{"formula": "a-InGaZnO4 cooled at a rate of 270 × 10¹² K/s", "case": "O atom (bonded to 1 In and 3 Ga at 1.88 to 2.46 Å), defect-free quenched configuration #4", "xc": "HSE06 on r2SCAN geometries", "remark": "such values missed their lab check; a learned potential made the glass", "quadrupole coupling C_Q of ¹⁷O [MHz]": 3.75}